First-principles data

formula  space group  method  phonon-limited resistivity at 300 K [μΩ cm]
LiHg3  P63/mmc  DFT-PBEsol  16.6
Mg3Zn  P63/mmc  DFT (r2SCAN)  7.0